First-principles data

Nb₂RuAg (#123)
functional: PBEsol
N(E) within ~0.2 eV of EF: 0.936 states/eV per atom
average electron speed at the Fermi level: 3.976 10⁵ m/s

NbRe (Cmmm)
functional: BLYP
N(E) within ~0.2 eV of EF: 0.636 states/eV per atom
average electron speed at the Fermi level: 6.732 10⁵ m/s

Li4CoZnIn2 (R3m)
functional: RPBE
N(E) within ~0.2 eV of EF: 0.450 states/eV per atom

PbNbO₃ (#221)
functional: TPSS
N(E) within ~0.2 eV of EF: 0.401 states/eV per atom

L10 AuCu (P4/mmm), +1% biaxial strain in the (001) plane
functional: revPBE+D3(BJ)
N(E) within ~0.2 eV of EF: 0.312 states/eV per atom
average electron speed at the Fermi level: 11.40 10⁵ m/s

Fe (Fm-3m), +3% biaxial strain in the (110) plane
functional: PBEsol
N(E) within ~0.2 eV of EF: 1.664 states/eV per atom
average electron speed at the Fermi level: 3.643 10⁵ m/s
spin polarisation near the Fermi level: 3.83 %
largest local spin magnetic moment μ_spin: 0.858 Bohr magnetons
lab value: unstrained Fe (fcc, Fm-3m): ordered moment = 0.7 μB (for Fe, metastable fcc phase)

Hf₂N (#136), +1.2% equibiaxial strain in (001)
functional: PBEsol
N(E) within ~0.2 eV of EF: 0.424 states/eV per atom
elastic strain energy: 5.781 meV per atom
avg. in-plane stress (+ = tension): 5.101 GPa

GaPNSb (P3m1), on the lattice of GaBNSb
functional: LAK
N(E) within ~0.2 eV of EF: 0.254 states/eV per atom
average electron speed at the Fermi level: 5.676 10⁵ m/s